{"compound": "Ga8As3Sb5", "space_group": "#6", "system": "neutral gallium vacancy (site 5 of 8), 32-atom cell, from the pure elements", "method": "DFT (r2SCAN)", "formation energy E_f [eV]": 2.25}